Computed values

According to transition-state theory on optB88-vdW//r²SCAN+rVV10 (no better than guessing on published processes), the initial uptake of MoCl5 after the inhibitor (dimethylamino)trimethylsilane (100 Pa; a layer with a one-molecule gap in each cell wherever it stays) on pair of bare Pt(111) and, as its reference, amorphous SiO2 with 4.1 OH/nm² (partial pressure of the precursor: 10 Pa) (remark: r2SCAN+rVV10 missed its lab check on sticking probabilities; first steps on ideal surfaces, not a film's selectivity; one patch of a glass that a learned potential made; the slab has a lower form; this approach missed its lab check on selectivity; uptake on Pt(111) may be too high) has a log10 of the uptake selectivity for Pt(111) over SiO2 (ratio of rates) at 250 °C of 5.6.